According to DFT (r2SCAN), stannite Cu2HgGeS4 in I-42m (-2% biaxial strain in the (110) plane) has an energy difference ΔE with respect to the unstrained lattice of 6.836 meV per atom and an average of the two in-plane principal stresses (tension taken as positive) of -2.789 GPa.